single S adatom on monolayer WS₂; r2SCAN+rVV10 (remark: not checked against measurements); energy of adsorption from the free atom (negative for stable adsorption) -1.864 eV
gallium nitride (GaN), lithium–sulfur complex (Li_Ga–S_N), total spin moment of 1 μB in the 0 charge state and 0 μB in the -1 charge state; DD-r2SCAN (remark: such values missed their lab check); lattice relaxation energy in charge state 0, starting from the relaxed structure of charge state -1 0.63 eV; S (q = 0, from the q = -1 geometry) 15; effective vibrational energy ħΩ of the charge 0 state along the 0/-1 configuration coordinate 36 meV; lattice relaxation energy in charge state -1, starting from the relaxed structure of charge state 0 0.76 eV; S (q = -1, from the q = 0 geometry) 17; effective vibrational energy ħΩ of the charge -1 state along the 0/-1 configuration coordinate 41 meV